First-principles data

crystal & space group & method & result \\
\hline
Zr6InGa & P4/mmm & r2SCAN & average net Bader charge per Zr atom 0.51 e; average net Bader charge per In atom -1.49 e; average net Bader charge per Ga atom -1.55 e \\
Ba2VO2F5 & P-1 & r2SCAN & average net Bader charge per Ba atom 1.73 e; average net Bader charge per V atom 2.36 e; average net Bader charge per O atom -0.94 e; average net Bader charge per F atom -0.79 e \\